Relaxed structures from a DFT study of these cases:
- Fe on Ga's site with added H near the interface of Si3N4 on the polar faces of GaN
- Fe on Ga's site near the interface of Si3N4 on the polar faces of GaN

They can include metastable forms and reference structures, such as a clean host or a free molecule. Learned potentials proposed many of the starting structures, and made any amorphous part.

A periodic cell (FeGa74H22N146Si50, charge -1, net moment 3 μB), relaxed in r2SCAN:
293
Lattice="11.4786 0 0 -0.4415 11.4701 0 -0.2932 -0.2245 23.9293" pbc="T T T"
H 7.236 10.305 0.015
N 10.16 1.23 0.438
N 0.034 6.627 0.539
N 9.183 4.403 0.682
N 1.687 0.432 0.826
N 6.992 1.965 0.785
N 3.839 2.713 0.836
N 0.762 3.566 0.833
N 6.133 4.978 0.762
N 3.06 5.774 0.849
N 2.169 8.855 0.821
N 10.54 9.635 0.771
N 4.302 11.09 0.777
N 8.305 7.354 0.919
N 5.266 8.076 0.883
N 7.416 10.404 1.002
Ga 8.735 2.499 1.254
Ga 10.135 7.84 1.345
Ga 9.232 10.97 1.312
Ga 6.529 0.275 1.447
Ga 0.404 1.677 1.357
Ga 5.693 3.169 1.411
Ga 10.95 4.874 1.42
Ga 4.752 6.26 1.413
Ga 1.787 7.027 1.36
Ga 0.843 10.182 1.379
Ga 3.371 0.9 1.453
Ga 2.585 4.087 1.464
Ga 7.847 5.561 1.461
Ga 3.92 9.336 1.486
Ga 6.999 8.613 1.552
N 0.357 1.744 3.325
N 8.795 2.509 3.263
N 10.968 4.835 3.335
N 1.695 7.086 3.338
N 10.108 7.848 3.298
N 0.819 10.124 3.346
N 9.22 10.941 3.283
N 6.531 0.201 3.393
N 3.476 0.95 3.397
N 5.656 3.262 3.366
N 2.572 4.003 3.401
N 7.877 5.552 3.376
N 4.816 6.317 3.378
N 7.004 8.612 3.45
N 3.915 9.365 3.4
Ga 1.682 0.453 3.984
Ga 10.092 1.239 3.988
Ga 7.014 1.997 3.966
Ga 3.902 2.734 4.03
Ga 0.803 3.512 3.998
Ga 9.212 4.27 3.987
Ga 6.105 5.032 4.024
Ga 3.025 5.808 3.987
Ga -0.051 6.607 4.018
Ga 8.356 7.34 4.018
Ga 2.127 8.859 4.01
Ga 10.532 9.65 3.971
Ga 7.454 10.428 4
Ga 5.233 8.084 4.057
Ga 4.344 11.158 4.056
N 1.689 0.465 5.943
N 10.092 1.232 5.939
N 7.009 1.99 5.93
N 0.81 3.519 5.946
N 9.217 4.281 5.931
N 3.026 5.805 5.944
N 8.349 7.352 5.949
N 2.143 8.867 5.945
N 10.53 9.658 5.914
N 7.444 10.415 5.938
N 3.905 2.744 5.976
N 6.12 5.036 5.961
N -0.063 6.591 5.954
N 5.231 8.095 5.985
N 4.34 11.161 5.995
Ga 6.56 0.208 6.604
Ga 3.441 0.966 6.629
Ga 0.378 1.735 6.618
Ga 8.768 2.497 6.594
Ga 5.677 3.247 6.597
Ga 2.578 4.025 6.602
Ga 10.983 4.801 6.597
Ga 7.892 5.566 6.571
Ga 4.787 6.303 6.603
Ga 1.714 7.088 6.595
Ga 10.11 7.899 6.627
Ga 7.01 8.628 6.579
Ga 3.897 9.369 6.614
Ga 0.818 10.146 6.599
Ga 9.209 10.913 6.609
N 8.758 2.518 8.54
N 5.67 3.246 8.545
N 10.998 4.807 8.545
N 7.888 5.587 8.504
N 4.791 6.289 8.547
N 1.728 7.08 8.534
N 10.133 7.945 8.544
N 7.001 8.625 8.518
N 0.923 10.126 8.518
N 9.137 10.945 8.521
N 6.529 0.202 8.561
N 3.441 0.978 8.58
N 0.39 1.747 8.578
N 2.582 4.021 8.557
N 3.917 9.35 8.551
Ga 9.21 4.315 9.126
Ga -0.066 6.645 9.136
Ga 8.383 7.392 9.118
Ga 5.252 8.081 9.142
Ga 10.084 1.204 9.186
Ga 6.999 1.982 9.184
Ga 3.899 2.752 9.214
Ga 0.83 3.521 9.232
Ga 6.142 5.028 9.153
Ga 3.015 5.8 9.199
Ga 2.152 8.848 9.219
Ga 7.443 10.4 9.179
Ga 4.308 11.145 9.17
Ga 1.68 0.415 9.277
Fe 10.637 9.847 9.359
H -0.513 11.175 9.935
N 8.351 7.383 11.04
N 10.053 1.256 11.143
N 9.198 4.346 11.054
N 6.145 4.994 11.105
N 3.006 5.807 11.148
N -0.059 6.641 11.063
N 5.25 8.051 11.082
N 4.282 11.096 11.113
N 6.991 1.963 11.157
N 3.902 2.768 11.176
N 0.828 3.532 11.234
N 2.143 8.842 11.187
N 7.437 10.397 11.156
N 1.745 0.441 11.297
N 10.548 9.737 11.493
Ga 10.962 4.874 11.644
Ga 6.488 0.15 11.707
Ga 8.772 2.569 11.697
Ga 7.876 5.632 11.71
Ga 4.799 6.256 11.702
Ga 10.094 7.908 11.745
Ga 7.008 8.593 11.705
Ga 3.93 9.284 11.748
Ga 3.512 0.974 11.849
Ga 0.349 1.714 11.848
Ga 5.677 3.229 11.771
Ga 1.671 7.06 11.815
Ga 2.599 4.058 11.918
Ga 9.138 11.001 11.891
Ga 0.914 10.111 12.04
H 0.2 1.541 13.39
N 6.096 -0.044 13.537
H 3.9 1.166 13.465
N 8.932 2.943 13.556
N 10.794 5.182 13.587
N 8.069 5.761 13.635
N 5.004 6.096 13.602
N 6.984 8.27 13.599
N 1.402 7.119 13.748
N 9.992 7.782 13.653
N 2.944 4.261 13.8
N 4.06 8.668 13.75
N 5.575 3.14 13.853
N 9.006 -0.003 13.954
H -0.018 4.511 13.994
N 1.592 9.811 13.985
H 6.545 3.376 14.093
Si 9.144 4.563 14.079
H 4.265 9.608 14.124
Si 8.398 7.399 14.154
Si 5.495 7.601 14.193
Si 4.554 4.638 14.347
Si -0.218 6.817 14.27
Si 5.533 1.3 14.524
H 0.438 2.647 14.453
Si 2.387 8.325 14.487
H 9.306 10.963 14.486
Si 6.941 11.171 14.622
Si 8.804 1.707 14.715
N 0.547 3.379 15.163
N 7.212 1.368 15.264
Si 2.17 3.888 15.266
Si 0.895 10.584 15.264
N 1.508 0.793 15.51
N 10.667 10.626 15.686
N 3.362 2.717 15.848
N 9.2 4.323 15.75
N 4.633 0.426 15.901
N 10.075 1.824 15.917
N 5.69 7.633 15.909
N 8.463 7.842 15.866
N 6.58 10.161 15.93
N -0.385 6.771 16.025
N 4.706 4.814 16.083
Si 10.604 3.446 16.174
N 2.801 8.025 16.181
Si -0.119 0.792 16.277
Si 3.01 1.156 16.282
H 9.048 5.117 16.357
N 1.951 5.236 16.403
Si 7.034 8.575 16.441
Si 9.805 7.571 16.898
Si 4.374 7.911 16.905
N 1.288 10.022 16.913
Si 5.26 10.848 16.913
H 6.4 2.023 17.039
Si 4.535 3.321 16.973
Si 3.45 5.376 17.2
Si 0.5 5.735 17.157
Si -0.366 10.188 17.306
N 4.248 9.559 17.541
N 11.067 4.193 17.617
Si 2.51 9.152 17.606
N 5.691 2.336 17.71
H 6.809 6.034 17.84
N 2.585 1.337 17.932
N 10.303 8.902 17.946
N -0.153 0.306 18.006
N 9.396 6.424 18.094
N 4.067 6.678 18.104
N 6.854 0.104 18.172
N 3.499 3.984 18.197
N 7.084 8.752 18.156
H 2.03 0.601 18.341
H 8.746 2.123 18.636
N 0.606 6.73 18.596
Si 7.925 5.979 18.796
Si 2.668 2.718 18.934
Si 7.37 10.345 18.879
Si 5.917 1.26 19.144
N 9.634 2.191 19.129
Si 10.058 3.872 19.053
N 8.352 4.413 19.336
N 2.107 8.834 19.343
Si 10.358 0.672 19.422
Si 10.566 6.498 19.376
N 8.976 10.657 19.509
Si 10.11 9.282 19.647
Si 6.501 8.112 19.721
Si 4.277 6.262 19.825
Si 1.605 7.253 19.947
N 4.975 -0.075 19.95
N 1.291 3.015 19.962
N 3.802 2.292 20.127
N 10.923 4.962 20.079
N 5.428 4.889 20.167
N 2.566 5.845 20.276
N 7.498 6.848 20.25
N 9.901 7.758 20.323
N 4.894 7.909 20.276
N 6.637 9.742 20.318
N 6.395 2.461 20.363
Si 7.113 4.024 20.436
N 2.14 0.306 20.512
Si 1.121 4.64 20.613
N -0.029 9.877 20.602
Si 1.717 10.051 20.586
Si 3.774 0.731 20.795
Si 4.893 3.356 20.753
Si 4.78 9.727 20.803
N 10.987 0.925 21.137
Si 1.128 1.587 21.054
H -0.388 10.692 21.116
Si 8.694 7.361 21.472
H 0.167 8.222 21.525
N 0.706 7.357 21.566
N 3.138 9.867 21.679
Si 7.259 10.086 21.916
N 8.361 0.278 22.146
N 7.364 4.289 22.173
N 0.773 4.821 22.321
N 8.205 8.738 22.317
N 4.518 3.628 22.412
N 9.546 6.017 22.363
N 5.529 10.14 22.403
H 7.564 0.812 22.512
N 4.078 0.932 22.471
Si 9.802 1.252 22.503
N 1.675 2.294 22.535
N 10.121 3.027 22.517
H 5.498 6.11 22.559
Si -0.163 6.229 22.652
Si 8.969 4.388 22.838
Si 5.788 4.713 22.944
Si 3.428 2.399 23.046
Si 0.38 3.345 23.043
Si 4.051 10.821 22.96
H 1.935 8.627 23.728
H 10.174 9.394 23.68
H 7.957 7.279 23.837
H 5.009 7.903 23.793

A periodic cell (FeGa74H22N146Si50, charge +2, net moment 4 μB), relaxed in r2SCAN:
293
Lattice="11.4786 0 0 -0.4415 11.4701 0 -0.2932 -0.2245 23.9293" pbc="T T T"
H 7.218 10.319 0.018
N 10.154 1.23 0.443
N 0.025 6.626 0.544
N 9.177 4.399 0.683
N 6.984 1.965 0.796
N 3.833 2.713 0.839
N 0.755 3.562 0.836
N 6.121 4.979 0.761
N 2.161 8.857 0.818
N 10.528 9.633 0.775
N 4.295 11.092 0.783
N 1.677 0.437 0.888
N 3.046 5.771 0.915
N 8.291 7.352 0.922
N 5.251 8.079 0.881
N 7.406 10.407 1.006
Ga 8.728 2.495 1.246
Ga 10.119 7.836 1.335
Ga 9.22 10.971 1.306
Ga 6.521 0.275 1.449
Ga 0.375 1.689 1.363
Ga 5.687 3.171 1.407
Ga 10.939 4.869 1.411
Ga 7.839 5.553 1.448
Ga 4.767 6.266 1.41
Ga 1.76 7.043 1.361
Ga 0.827 10.166 1.376
Ga 3.385 0.904 1.46
Ga 2.567 4.057 1.47
Ga 6.986 8.619 1.541
Ga 3.909 9.34 1.487
N 0.347 1.733 3.338
N 8.788 2.496 3.268
N 10.959 4.816 3.33
N 1.692 7.086 3.34
N 10.095 7.836 3.306
N 9.21 10.932 3.291
N 6.522 0.194 3.402
N 3.463 0.943 3.408
N 5.644 3.254 3.368
N 2.563 3.998 3.407
N 7.862 5.535 3.368
N 4.805 6.313 3.377
N 6.984 8.613 3.448
N 3.897 9.362 3.408
N 0.805 10.118 3.352
Ga 1.672 0.445 3.984
Ga 10.08 1.23 3.989
Ga 7.004 1.992 3.957
Ga 3.896 2.729 4.029
Ga 0.795 3.5 3.995
Ga 9.201 4.258 3.973
Ga 6.092 5.021 4.013
Ga 3.019 5.801 3.981
Ga -0.052 6.581 3.981
Ga 8.321 7.324 3.974
Ga 5.216 8.083 4.049
Ga 2.114 8.86 4.015
Ga 10.517 9.643 3.955
Ga 7.446 10.425 3.996
Ga 4.337 11.152 4.055
N 7 1.983 5.931
N 9.209 4.267 5.929
N 3.017 5.798 5.945
N -0.058 6.549 5.931
N 8.296 7.325 5.921
N 10.511 9.617 5.933
N 1.676 0.443 5.964
N 10.088 1.211 5.958
N 3.893 2.734 5.98
N 0.809 3.494 5.952
N 6.103 5.025 5.958
N 5.212 8.094 5.987
N 2.116 8.869 5.971
N 7.447 10.412 5.955
N 4.334 11.154 6.001
Ga 10.062 7.806 6.436
Ga 7.87 5.536 6.55
Ga 6.551 0.207 6.597
Ga 3.438 0.957 6.62
Ga 0.372 1.721 6.624
Ga 8.755 2.484 6.58
Ga 5.665 3.237 6.589
Ga 2.573 4.016 6.599
Ga 10.977 4.763 6.579
Ga 4.779 6.296 6.595
Ga 1.711 7.075 6.584
Ga 6.985 8.63 6.559
Ga 3.882 9.369 6.612
Ga 0.794 10.143 6.607
Ga 9.207 10.901 6.603
H 10.875 8.55 8.249
N 8.749 2.51 8.537
N 5.669 3.248 8.543
N 10.999 4.757 8.536
N 7.903 5.597 8.493
N 4.797 6.295 8.544
N 1.724 7.085 8.533
N 10.175 7.821 8.459
N 7 8.649 8.509
N 6.538 0.202 8.562
N 3.438 0.964 8.579
N 0.386 1.716 8.602
N 2.58 4.019 8.561
N 3.882 9.358 8.554
N 0.772 10.121 8.608
N 9.199 10.928 8.576
Ga 9.206 4.308 9.13
Ga 8.304 7.384 9.117
Ga 5.23 8.089 9.141
Ga 10.074 1.265 9.209
Ga 6.987 1.986 9.192
Ga 3.902 2.754 9.219
Ga 0.845 3.496 9.249
Ga 6.138 5.027 9.156
Ga 3.031 5.796 9.201
Ga 0.002 6.512 9.158
Ga 2.136 8.852 9.246
Ga 7.426 10.418 9.206
Ga 4.313 11.143 9.183
Ga 1.712 0.451 9.298
Fe 10.533 9.906 9.503
N 8.373 7.405 11.018
N 10.061 1.255 11.148
N 9.206 4.354 11.051
N 6.156 4.999 11.107
N -0.051 6.642 11.06
N 5.257 8.054 11.076
N 4.279 11.099 11.117
N 6.996 1.971 11.158
N 3.905 2.765 11.176
N 0.835 3.531 11.247
N 3.014 5.806 11.151
N 2.148 8.841 11.197
N 7.436 10.41 11.171
N 1.722 0.432 11.275
N 10.56 9.801 11.443
Ga 6.474 0.168 11.722
Ga 8.771 2.582 11.706
Ga 10.965 4.868 11.67
Ga 7.886 5.639 11.714
Ga 4.809 6.259 11.708
Ga 10.109 7.907 11.748
Ga 7.006 8.602 11.709
Ga 5.677 3.23 11.777
Ga 1.688 7.056 11.829
Ga 3.943 9.288 11.761
Ga 3.497 0.972 11.872
Ga 0.352 1.716 11.867
Ga 2.613 4.053 11.921
Ga 9.098 11.045 11.958
Ga 0.967 10.122 12.077
H 3.745 1.12 13.449
H 0.211 1.517 13.402
N 6.116 0.004 13.554
N 8.944 2.958 13.557
N 10.797 5.203 13.592
N 8.087 5.785 13.628
N 5.015 6.103 13.606
N 10.007 7.818 13.635
N 6.992 8.282 13.591
N 1.415 7.119 13.749
N 4.068 8.681 13.748
N 2.971 4.266 13.817
N 5.589 3.136 13.877
N 9.037 -0.003 13.953
H -0.017 4.533 14.015
N 1.583 9.81 13.981
H 6.565 3.382 14.089
Si 9.151 4.579 14.09
H 4.271 9.617 14.135
Si 8.407 7.425 14.158
Si 5.504 7.615 14.202
Si -0.21 6.834 14.279
Si 4.587 4.649 14.374
H 0.456 2.665 14.464
Si 2.399 8.329 14.497
H 9.337 10.973 14.509
Si 5.621 1.331 14.586
Si 6.967 11.174 14.631
Si 8.841 1.726 14.726
N 0.551 3.411 15.157
N 7.266 1.374 15.294
Si 2.164 3.926 15.292
Si 0.899 10.595 15.268
N 1.526 0.805 15.505
N 10.674 10.644 15.684
N 9.204 4.333 15.755
N 4.662 0.472 15.902
N 10.105 1.841 15.916
N 3.353 2.76 15.866
N 5.7 7.647 15.91
N 8.475 7.86 15.861
N 6.592 10.17 15.932
N -0.382 6.79 16.023
N 4.726 4.834 16.099
Si 10.613 3.465 16.186
N 2.813 8.036 16.179
Si -0.099 0.804 16.291
Si 3.026 1.176 16.273
H 9.035 5.117 16.373
N 1.959 5.269 16.408
Si 7.045 8.585 16.452
Si 9.808 7.584 16.908
Si 4.385 7.929 16.911
N 1.291 10.024 16.903
Si 5.277 10.868 16.927
Si 4.557 3.347 16.997
H 6.439 2.064 17.079
Si 3.456 5.401 17.213
Si 0.501 5.756 17.167
Si -0.362 10.195 17.308
N 4.25 9.582 17.53
N 11.081 4.21 17.624
Si 2.514 9.166 17.613
N 5.703 2.356 17.727
H 6.816 6.037 17.842
N 2.597 1.353 17.922
N 10.306 8.912 17.949
N -0.136 0.315 18.01
N 9.403 6.431 18.096
N 4.076 6.699 18.111
N 6.857 0.117 18.178
N 3.499 3.998 18.199
N 7.089 8.762 18.161
H 2.016 0.623 18.31
N 0.608 6.746 18.6
H 8.742 2.138 18.667
Si 7.931 5.985 18.801
Si 2.675 2.724 18.942
Si 7.375 10.356 18.889
N 9.649 2.201 19.124
Si 10.066 3.881 19.063
Si 5.916 1.266 19.164
N 8.362 4.421 19.345
N 2.114 8.845 19.343
Si 10.364 0.68 19.424
Si 10.57 6.509 19.384
N 8.983 10.668 19.508
Si 6.507 8.121 19.728
Si 10.112 9.293 19.653
Si 4.285 6.276 19.837
N 4.982 -0.076 19.958
N 1.307 3.023 19.974
Si 1.611 7.265 19.95
N 3.824 2.29 20.115
N 10.939 4.973 20.087
N 5.43 4.895 20.169
N 2.572 5.855 20.278
N 7.502 6.855 20.255
N 9.901 7.767 20.329
N 4.899 7.919 20.283
N 6.644 9.749 20.326
N 6.405 2.467 20.378
Si 7.12 4.03 20.441
N 2.144 0.315 20.503
Si 1.137 4.65 20.619
N -0.024 9.882 20.607
Si 1.72 10.059 20.587
Si 3.778 0.731 20.796
Si 4.899 3.361 20.759
Si 4.784 9.729 20.811
N 10.99 0.929 21.139
Si 1.129 1.588 21.055
H -0.385 10.694 21.124
Si 8.694 7.368 21.479
H 0.171 8.23 21.531
N 0.707 7.362 21.569
N 3.137 9.872 21.684
Si 7.263 10.089 21.924
N 8.362 0.282 22.147
N 7.36 4.299 22.178
N 0.785 4.824 22.333
N 8.207 8.741 22.333
N 4.507 3.636 22.415
N 9.548 6.018 22.366
N 5.532 10.141 22.414
H 7.558 0.826 22.485
N 4.076 0.934 22.475
Si 9.8 1.255 22.494
N 1.669 2.282 22.548
N 10.12 3.03 22.52
H 5.488 6.12 22.565
Si -0.165 6.231 22.647
Si 8.966 4.391 22.836
Si 5.783 4.721 22.938
Si 3.427 2.399 23.045
Si 0.374 3.343 23.041
Si 4.052 10.823 22.96
H 1.928 8.631 23.725
H 10.155 9.388 23.683
H 7.944 7.284 23.84
H 4.994 7.912 23.791

A periodic cell (FeGa74H22N146Si50, charge +1, net moment 3 μB), relaxed in r2SCAN:
293
Lattice="11.4786 0 0 -0.4415 11.4701 0 -0.2932 -0.2245 23.9293" pbc="T T T"
H 7.226 10.314 0.019
N 10.158 1.227 0.442
N 0.029 6.622 0.541
N 9.179 4.396 0.68
N 1.683 0.427 0.847
N 6.988 1.96 0.8
N 3.835 2.708 0.839
N 0.761 3.558 0.833
N 6.124 4.975 0.761
N 2.163 8.854 0.823
N 10.533 9.63 0.776
N 4.299 11.087 0.785
N 3.053 5.769 0.871
N 8.294 7.348 0.919
N 5.254 8.076 0.886
N 7.411 10.403 1.008
Ga 8.735 2.491 1.243
Ga 10.126 7.831 1.33
Ga 9.226 10.968 1.305
Ga 6.523 0.269 1.448
Ga 0.397 1.674 1.353
Ga 5.687 3.166 1.403
Ga 10.945 4.864 1.405
Ga 7.84 5.55 1.445
Ga 4.753 6.258 1.406
Ga 1.779 7.028 1.352
Ga 0.835 10.175 1.375
Ga 3.372 0.896 1.453
Ga 2.578 4.074 1.46
Ga 6.989 8.613 1.541
Ga 3.91 9.335 1.49
N 0.353 1.73 3.335
N 8.792 2.492 3.267
N 10.962 4.813 3.324
N 1.696 7.086 3.339
N 10.097 7.83 3.299
N 9.215 10.928 3.292
N 6.528 0.188 3.405
N 3.467 0.938 3.409
N 5.647 3.248 3.366
N 2.567 3.996 3.404
N 7.865 5.53 3.364
N 4.81 6.311 3.379
N 6.988 8.61 3.448
N 3.899 9.359 3.414
N 0.806 10.114 3.357
Ga 1.675 0.44 3.981
Ga 10.089 1.228 3.981
Ga 7.008 1.988 3.953
Ga 3.895 2.726 4.023
Ga 0.801 3.499 3.986
Ga 9.206 4.256 3.967
Ga 6.093 5.018 4.008
Ga 3.021 5.8 3.973
Ga -0.048 6.579 3.976
Ga 8.327 7.318 3.976
Ga 2.112 8.856 4.016
Ga 10.521 9.632 3.951
Ga 7.452 10.418 3.995
Ga 5.22 8.078 4.05
Ga 4.34 11.15 4.056
N 7.005 1.975 5.931
N 0.813 3.496 5.944
N 9.211 4.261 5.924
N 3.017 5.801 5.943
N -0.053 6.544 5.916
N 8.302 7.315 5.911
N 10.514 9.609 5.927
N 1.679 0.438 5.967
N 10.097 1.21 5.955
N 3.894 2.73 5.977
N 6.098 5.017 5.952
N 5.214 8.094 5.991
N 2.111 8.873 5.978
N 7.459 10.403 5.959
N 4.343 11.151 6.007
Ga 7.867 5.529 6.543
Ga 10.079 7.803 6.476
Ga 6.564 0.197 6.597
Ga 3.442 0.955 6.616
Ga 0.383 1.727 6.616
Ga 8.761 2.48 6.573
Ga 5.667 3.23 6.585
Ga 2.576 4.019 6.593
Ga 10.979 4.765 6.572
Ga 4.779 6.293 6.591
Ga 1.704 7.075 6.58
Ga 6.997 8.614 6.561
Ga 3.88 9.366 6.612
Ga 0.776 10.138 6.608
Ga 9.225 10.895 6.584
N 10.036 7.635 8.396
N 8.756 2.494 8.532
N 5.666 3.221 8.539
N 10.996 4.753 8.529
N 7.851 5.527 8.484
N 4.788 6.292 8.542
N 1.707 7.094 8.53
N 6.996 8.627 8.513
N 6.578 0.176 8.568
N 3.46 0.965 8.579
N 0.407 1.747 8.596
N 2.586 4.027 8.556
N 3.858 9.361 8.558
N 0.756 10.172 8.615
N 9.276 10.916 8.562
H 10.261 8.581 8.711
Ga 9.202 4.3 9.122
Ga -0.034 6.535 9.129
Ga 8.272 7.3 9.11
Ga 5.221 8.086 9.139
Ga 10.102 1.291 9.207
Ga 6.995 1.974 9.192
Ga 3.904 2.759 9.219
Ga 0.849 3.522 9.245
Ga 6.112 5.001 9.155
Ga 3.018 5.808 9.198
Ga 7.471 10.376 9.213
Ga 4.33 11.136 9.184
Ga 1.736 0.497 9.31
Ga 2.105 8.851 9.254
Fe 10.662 10.252 9.624
N 9.204 4.36 11.045
N -0.055 6.659 11.042
N 8.363 7.4 11.018
N 6.15 5 11.105
N 3.009 5.821 11.143
N 5.256 8.06 11.073
N 4.292 11.104 11.118
N 10.066 1.267 11.151
N 6.999 1.973 11.157
N 3.907 2.777 11.173
N 0.835 3.546 11.243
N 2.147 8.856 11.201
N 7.46 10.409 11.175
N 1.745 0.455 11.295
N 10.594 9.819 11.468
Ga 6.488 0.168 11.722
Ga 8.771 2.593 11.706
Ga 10.964 4.887 11.658
Ga 7.88 5.641 11.717
Ga 4.804 6.263 11.708
Ga 10.107 7.927 11.724
Ga 7.01 8.597 11.708
Ga 5.679 3.235 11.785
Ga 1.68 7.065 11.825
Ga 3.948 9.292 11.762
Ga 3.522 0.992 11.876
Ga 0.361 1.737 11.872
Ga 2.611 4.071 11.931
Ga 9.104 11.066 11.986
Ga 0.997 10.144 12.113
H 0.205 1.519 13.403
H 3.804 1.14 13.458
N 6.118 0.002 13.551
N 8.948 2.962 13.556
N 10.802 5.21 13.585
N 8.089 5.785 13.629
N 5.02 6.108 13.601
N 10.003 7.823 13.621
N 6.992 8.286 13.59
N 1.406 7.143 13.741
N 4.071 8.685 13.747
N 2.958 4.283 13.801
N 5.588 3.144 13.864
N 9.037 0.004 13.961
H -0.007 4.542 14.005
N 1.604 9.829 13.994
H 6.559 3.392 14.093
Si 9.157 4.585 14.086
H 4.274 9.62 14.136
Si 8.409 7.428 14.152
Si 5.506 7.613 14.2
Si -0.212 6.846 14.27
Si 4.565 4.655 14.361
H 0.453 2.661 14.459
Si 2.402 8.332 14.498
H 9.336 10.981 14.523
Si 5.592 1.333 14.577
Si 6.961 11.184 14.637
Si 8.833 1.738 14.732
N 0.556 3.407 15.15
N 7.255 1.382 15.287
Si 2.181 3.909 15.271
Si 0.904 10.603 15.279
N 1.522 0.81 15.512
N 10.676 10.645 15.685
N 3.376 2.737 15.845
N 9.211 4.334 15.75
N 4.658 0.453 15.904
N 10.102 1.842 15.916
N 5.701 7.649 15.908
N 8.477 7.864 15.856
N 6.594 10.173 15.933
N -0.381 6.793 16.016
N 4.716 4.832 16.09
Si 10.622 3.466 16.179
N 2.813 8.038 16.178
Si -0.1 0.807 16.294
Si 3.026 1.177 16.284
H 9.043 5.115 16.371
N 1.959 5.257 16.398
Si 7.046 8.587 16.449
Si 9.81 7.584 16.904
Si 4.385 7.923 16.911
N 1.292 10.025 16.91
Si 5.274 10.862 16.928
Si 4.545 3.339 16.984
H 6.429 2.058 17.071
Si 3.453 5.391 17.207
Si 0.507 5.753 17.158
Si -0.363 10.196 17.311
N 4.253 9.573 17.536
N 11.081 4.21 17.618
Si 2.517 9.163 17.616
N 5.697 2.354 17.723
H 6.815 6.039 17.837
N 2.597 1.349 17.929
N 10.304 8.912 17.947
N -0.142 0.315 18.011
N 9.401 6.43 18.089
N 4.072 6.693 18.107
N 6.857 0.116 18.178
N 3.499 3.997 18.198
N 7.091 8.762 18.158
H 2.057 0.605 18.344
N 0.61 6.746 18.592
H 8.737 2.137 18.674
Si 7.93 5.985 18.796
Si 2.675 2.726 18.939
Si 7.375 10.355 18.888
N 9.647 2.201 19.124
Si 10.066 3.881 19.057
Si 5.915 1.268 19.157
N 8.359 4.42 19.338
N 2.114 8.842 19.344
Si 10.363 0.68 19.426
Si 10.57 6.507 19.376
N 8.982 10.666 19.509
Si 6.506 8.118 19.725
Si 10.112 9.29 19.653
Si 4.282 6.27 19.832
Si 1.61 7.261 19.949
N 4.98 -0.076 19.956
N 1.302 3.02 19.967
N 3.818 2.291 20.12
N 10.934 4.973 20.08
N 5.431 4.894 20.171
N 2.57 5.852 20.275
N 7.501 6.853 20.25
N 9.902 7.763 20.323
N 4.898 7.916 20.279
N 6.643 9.747 20.323
N 6.404 2.466 20.372
Si 7.117 4.032 20.437
N 2.146 0.311 20.508
Si 1.131 4.646 20.614
N -0.025 9.881 20.606
Si 1.721 10.056 20.591
Si 3.779 0.732 20.798
Si 4.898 3.359 20.758
Si 4.783 9.727 20.81
N 10.992 0.928 21.138
Si 1.133 1.589 21.054
H -0.384 10.696 21.12
Si 8.696 7.364 21.474
H 0.168 8.226 21.527
N 0.708 7.361 21.567
N 3.139 9.868 21.684
Si 7.263 10.086 21.922
N 8.364 0.279 22.146
N 7.362 4.296 22.175
N 0.779 4.822 22.325
N 8.208 8.738 22.327
N 4.514 3.631 22.415
N 9.548 6.017 22.364
N 5.533 10.139 22.412
H 7.561 0.822 22.486
N 4.079 0.932 22.476
Si 9.803 1.253 22.496
N 1.676 2.29 22.539
N 10.121 3.027 22.518
H 5.492 6.117 22.565
Si -0.162 6.229 22.646
Si 8.968 4.388 22.833
Si 5.784 4.718 22.938
Si 3.427 2.397 23.046
Si 0.381 3.343 23.039
Si 4.052 10.82 22.962
H 1.932 8.632 23.73
H 10.166 9.39 23.684
H 7.946 7.279 23.837
H 4.993 7.908 23.795
